Calculated properties

O vacancy in the interfacial region between an amorphous Al2O3 film and the ZnO(11-20) substrate, 3.9 Å deep in ZnO, measured from interface 2, 4-fold coordinated by Zn by HSE06 (remark: one site in one model; a metastable level; this method missed its lab check; includes rebonding) => vertical level above valence band of ZnO (charge +1 to 0) 2.57 eV, relaxation energy after the vertical transition (charge +1 to 0) 1.14 eV, vertical level above valence band of ZnO (charge 0 to +1) 0.27 eV, relaxation energy after the vertical transition (charge 0 to +1) 1.15 eV, mass-weighted displacement ΔQ between the charge states (+1/0) 5.9 amu^½ Å